At the r2SCAN level, Nb-doped MgZnO2 (Pmc2₁), 6.25% Nb_Mg, 1.3×10²¹ cm⁻³ (ordered alloy supercell, periodic charge-neutral doping, pristine r2SCAN lattice constants, SOC not included) (remark: not checked against measurements) shows a projection of the CBM state onto Nb of 1.7 % and a conduction band edge spin splitting (minority minus majority) of 0.046 eV.
According to r2SCAN, an In atom (with a share of the trapped electrons; neighbours O at 2.16, 2.18 and 2.21 Å; nearest metal Zn at 3.06 Å; 2.33 Å from the defect) at an O vacancy holding two H (charge 0; as one H on metal and a hydroxyl; the missing O was bonded to 2 In and 1 Ga; nearest metals Ga at 1.9 Å, In at 2.3 Å, In at 2.5 Å, Zn at 3.2 Å and Zn at 3.8 Å) in a-InGaZnO (In:Ga:Zn = 5:1:6) (remark: a learned potential made the glass; it may ionize in a larger cell) has a s-electron gain inside the atomic sphere vs. the same atom with no defect of 0.29.
At the HSE06 ΔSCF on r2SCAN+rVV10 geometries level, a surface Hf atom (bonded to 3 O and 4 F, and to F of the adsorbate; 2.2 Å below the adsorbate-free surface's top heavy atom) beside intact adsorbed WF6 on monoclinic HfO2(-111) fluorinated to 18.3 F atoms/nm² (at a coverage of 0.76/nm²) (remark: its lab check passed, but had no case like this; the surface is metastable, as it has a lower form; a bond of the surface opens; less sure for a transition metal in a compound) shows a ΔBE(Hf 4f7/2) vs. the substrate peak of 1.13 eV.
At the r2SCAN+rVV10 level, (Na, In) co-doped layered hexagonal ZnO with 16.7% Na and 16.7% In on the cation sites, layers held flat (zero stress, one Zn32Na8In8O48 special quasirandom structure (SQS)) (remark: not checked against measurements) shows an a-axis lattice constant of 3.540 Å and a c-axis lattice constant of 4.471 Å.
At the rev-vdW-DF2 level, a bilayer of H-MoSTe (Te-Mo-S from the bottom) on H-MoSTe (S-Mo-Te from the bottom) in AbA BaB stacking (sites lettered from the bottom, anions in capitals) (remark: not checked against measurements) shows a calculated band gap of 0.89 eV.
At the r2SCAN on HSE06 geometries level, the lanthanum–tantalum complex (La_Zr–Ta_Hf) in ordered Hf0.5Zr0.5O2 (space group Pc) (polar orthorhombic phase, Hf and Zr in alternate (001) planes, charge +1, spin 1/2, about C1 symmetry, nucleus: Hf with 7 O at 2.01 to 2.33 Å, 2.08 Å from the atom with the most spin) (remark: a lower, rearranged state exists; the isotropic part lacks core polarization) shows an A_iso(¹⁷⁷Hf) of -20.8 MHz and an axial part (A∥ − A_iso)/2 of the ¹⁷⁷Hf hyperfine tensor of -0.90 MHz.
At the B3LYP-D4/C-PCM level, the aqueous oxidation of the Si-As bond of SiH2(OH)-AsH2 (a cluster model of arsenic-doped silicon) by H2O2 with HCl (3 more explicit waters, c(etchant) = 1 mol/L, etchant preassembled, oxidation in multiple steps) (remark: this method missed its lab check) shows a ΔG(lower → upper point) at T = 25 °C using the barrier-determining pair from ωB97M-V of 74.6 kJ mol⁻¹.
According to rev-vdW-DF2, a single H adatom on monolayer 1T-PtS2 (remark: not checked against measurements) has an adsorption energy relative to the free atom (negative = bound) of -1.564 eV.
At the ωB97M-V/SMD//B3LYP-D4 level, the intermediate in the aqueous cleavage of the Si-O bond of SiF-O at a corner of the cube Si8O12, whose other corners bear H (a cluster model of SiO2) by F⁻ (3 further explicit waters, etchant at 1 mol/L, associative path; at this point: adduct) shows a Si–O(leaving group) Wiberg bond index of 0.66, an IAO charge on the central Si atom of 1.96 e and an IAO-derived partial atomic charge on the O being displaced of -1.01 e.
At the HSE06 (partly with r2SCAN force constants) + T-matrix level, H on O's site in α-Al2O3 (space group R-3c) (charge -2, 1 unpaired electron, H relaxed off the site, like an interstitial beside a vacancy) (remark: not checked against measurements; the defect's scattering is probably a little low; a charged defect's resonance can depend on the cell's size; leaves out scattering by the defect's spin or reorientation) shows a lowest resonant phonon-scattering frequency, sharp or broad, from the scattering phase shifts of 4.1 THz.
According to r2SCAN, a substitutional rhenium impurity at the magnesium site (Re_Mg) in cubic ordered Mg0.25Zn0.75Se (space group P-43m) (ordered alloy) has a d_min(Re–Se), q = +3 of 2.37 Å, a Δr(Re) from the lattice site, q = +3 of 0.03 Å, a d_min(Re–Se), q = +2 of 2.39 Å, a Δr(Re) from the lattice site, q = +2 of 0.01 Å, a d_min(Re–Se), q = +1 of 2.42 Å and a Δr(Re) from the lattice site, q = +1 of 0.01 Å.
At the PBEsol ΔSCF on r2SCAN+rVV10 geometries level, an Al atom (in AlCl2; bonded to 2 Cl, and to F and O of the surface) of reacted AlCl3 (split into AlCl2 (on F and O) and Cl (on Zn)) on fluorinated w-ZnO(10-10), 11.9 F nm⁻² (at a coverage of 0.75/nm²) (remark: not checked against measurements; the surface is metastable, as it has a lower form; other products may be lower) shows a ΔEB(Al 2p3/2) relative to Al bound to 3 Cl in AlCl3(g) of -1.51 eV.
At the HSE06 level, a substitutional gold impurity at the gallium site (Au_Ga) in gallium arsenide (GaAs) (charge +1, spin 3/2, about C3v symmetry, nucleus: As with 3 Ga at 2.46 to 2.47 Å and 1 Au at 2.53 Å, 2.53 Å from the atom with the most spin) (remark: the ground state is unsure; rough, as it's sensitive to the k-mesh) shows a ⁷⁵As nuclear quadrupole coupling constant of 92.9 MHz and an asymmetry of the EFG tensor of 0.00.
According to r2SCAN+rVV10, a shorted capacitor of wurtzite Al0.67Sc0.33N (0001) on Pt(111) and under Ti(0001) (8 cation planes thick, ordered alloy with zigzag chains of the rarer cation, fcc Pt and hcp Ti strained to fit the film, single domain, polarized away from the top interface) (remark: not checked against measurements; an electrode reconstructed; an interface reacted) has an out-of-plane polarization at the film center normalized to the bulk value of 107 %.
At the HSE06 level, a substitutional copper impurity at the zinc site (Cu_Zn) in cubic ordered Mg0.125Zn0.875Se (space group F-43m) (alloy with ordered site occupancy, 4b crystallographic site with 4 adjacent selenium atoms, 2.47 Å away on average) (remark: less sure for a partly filled d or f shell; the host's gap may be too narrow; this method missed its lab check) shows an acceptor ionization energy (-/0) of 0.80 eV and an Ec − ε(-/0) of 1.70 eV.
According to rev-vdW-DF2//r2SCAN+rVV10, the reaction Zr* + N2H4(g) → Zr(N2H4)* at the added Zr atom (originally bonded to 6 F) on β-ZrF4(100) with one added ZrF4 unit (A = 1.54 nm² per surface cell) (remark: not checked against measurements) has a ΔE_rxn for the ligand-uptake step of -2.01 eV.
According to r2SCAN, wurtzite Al0.67Sc0.33N with Hf on 8.33% of the cation sites and C on 8.33% of the anion sites (stress-free, one quasi-random Al28Sc16Hf4C4N44 cell, single domain) (remark: not checked against measurements) has an e33 of 2.92 C/m², an e31 of -0.75 C/m², an e15 of -0.17 C/m² and a substrate-clamped piezoelectric coefficient (e31,f) of -2.82 C/m².
At the optB88-vdW//rev-vdW-DF2 level, C2H4 adsorbed on the Si-terminated HfSi(210) surface (b < c < a) (remark: the same calculation in rev-vdW-DF2 missed its lab check) shows an adsorption energy ΔE_ads (exothermic negative) of -0.85 eV and a ΔE_form (ref. CH4(g) and H2(g)) of 1.46 eV.
According to PBEsol, the band of the symmetric N-H stretch of NH2 bonded to two Mo (one mode per cell) at the reacting site before the step NH2* → NH* + H* (earlier: NH2 is adsorbed alone) on Mo(110) (clean) (A_cell = 1.1 nm²) has a mean bond distance of the stretching bonds of 1.027 Å.
At the HSE06 level, the germanium–copper complex (Ge_Si–Cu_i) in Si (charge 0, spin 1/2, about C2v symmetry, nucleus: Si with 4 Si at 2.35 to 2.36 Å, 4.8 Å from the atom with the most spin, mean of 2 alike) (remark: probably depends on the cell's size; the isotropic part lacks core polarization) shows a ²⁹Si Fermi contact term of -58.8 MHz and a ²⁹Si dipolar hyperfine coupling T (A∥ = a_iso + 2T) of -1.70 MHz.
At the r2SCAN level, an O atom (neighbours Ga at 1.81 Å (which has 4 O), Ga at 1.82 Å (4 O), Zn at 2.07 Å (4 O); 3.41 Å from the defect) at an O vacancy (charge 0; the missing O was bonded to 2 Ga and 1 Zn; nearest metals Ga at 1.2 Å, Ga at 1.6 Å, Zn at 2.5 Å, Ga at 3.1 Å and Ga at 3.3 Å) in amorphous Ga-Zn-O with Ga:Zn = 5:1 (remark: such values missed their lab check; a learned potential made the glass) shows a C_Q(¹⁷O) of -5.54 MHz and an asymmetry ηQ of the quadrupole coupling tensor of 0.68.
At the HISS level, interstitial C near the polar-face SiO2/4H-SiC interfaces, model 3 (5.4 Å deep on the 4H-SiC side of interface 2, C-face 4H-SiC(000-1)/SiO2, 1 C + 2 Si bonds at q = +2, 4 Si bonds at q = -2) (remark: one site in one model; the same calculation in HSE06 missed its lab check) shows a position of the +2/+1 charge transition level relative to the valence-band maximum of 4H-SiC of 0.91 eV, a position of the +1/0 charge transition level relative to the valence-band maximum of 4H-SiC of 1.70 eV and a position of the 0/-1 charge transition level relative to the valence-band maximum of 4H-SiC of 3.14 eV.
At the harmonic transition-state theory on r2SCAN+rVV10//rev-vdW-DF2 level, the reaction Ir(EtCp)(cod)* → Ir(cyclo[CCH2CH2CHCHCH2CH2CH])(EtCp)* + H* on Ir(111) (cod: 1,5-cyclooctadiene) (remark: the same calculation in rev-vdW-DF2 missed its lab check on barriers; an adsorbate's ring lies on the surface, and has nearly left its metal) shows a log10 of the reverse rate constant in s⁻¹ at 300 °C, per site at unit coverages of -15.0.
According to r2SCAN with semicore states, an O atom (bonded to 1 In and 2 Ga at 1.84 to 2.13 Å) in amorphous In-Ga oxide (In:Ga = 1:2) (defect-free, quenched sample 6) (remark: such values missed their lab check; a learned potential made the glass) has a C_Q(¹⁷O) of 5.20 MHz.